PBEsol on HSE06 geometries run on zinc-blende Si0.5Ge0.5, substitutional silver on the silicon site, an ordered alloy, charge 0, spin 1/2, about Cs symmetry, nucleus: Si with 4 Ge at 2.40 to 2.42 Å, 2.4 Å from the atom with the most spin, mean of 2 alike (remark: not the lowest state that a search found; not HSE06's ground state; may be spin-contaminated; sensitive to the k-mesh) finished: spin-up minus spin-down electron count in the atom's Voronoi cell = 0.004 electrons